LDA predicts that a two-dimensional crystal of tetragonal PbSnO2 (#99) (N = 4 layers) (remark: doubtful) has an E_vac − EF of 2.64 eV.
PBEsol predicts that the (0001) surface of SnGe (R-3m) (7.2 Å film, hydrogen-capped) has an E_vac − EF of 4.62 eV.
PBE+D3(BJ) gives a two-dimensional crystal of Bi2Te3-type diindium tritelluride (#166) (layer count 1) an E_vac − EF of 5.31 eV.
PBEsol gives tetragonal Co2GaAl(110) (#123) (6.0 Å thick) an E_vac − EF of 4.91 eV.
PBEsol gives orthorhombic GaAl2Sb3(100) (#44) (6.5 Å thick) an E_vac − EF of 4.90 eV.
PBEsol gives a (11-20) slab of merenskyite (palladium ditelluride) (4.0 Å thick) an E_vac − EF of 4.18 eV.
In experiments on CoSi (P213), the work function is 4.87 eV (polycrystal). revPBE gives the (001) surface of B20 CoSi (P213) (11.1 Å film) an E_vac − EF of 4.40 eV.
LDA gives the (10-10) surface of Ta2Nb2BC (P-3m1) (8.1 Å film) an E_vac − EF of 3.67 eV.
PBEsol predicts that a (010) slab of orthorhombic molybdenum diphosphide (MoP2) (#36) (5.6 Å thick) has an E_vac − EF of 4.95 eV.
PBEsol gives a (110) thin film of nickel monoaluminide (NiAl) (~8 Å thick) an E_vac − EF of 4.79 eV.
PBE gives hexagonal Ge3C(11-20) (#187) (3.6 Å thick) an E_vac − EF of 4.58 eV.
PBE predicts that P substituting for S (next to 1 Nb and 2 W) in a sheet of NbWS4 (6.25% P) (remark: doubtful) has an E_vac − EF of 5.82 eV.